crystal	case	method	mean length of the bonds involved in the stretch [angstrom]
OH-terminated α-cristobalite SiO2(101) with 4.9 single Si-OH groups per nm²	band of the symmetric Si-C stretch of CH3 bonded to Si (mixed with the symmetric Si-O stretch of O bonded to two Si; one mode per cell) at the reacting site before the step O-SiMe3* + Al2Me6 → O-Al2Me5* + SiMe4 (earlier: SiMe3(NMe2) binds at O-H and loses NMe2 as HNMe2), supercell cross-section 1.6 nm²	DFT (PBEsol)	1.864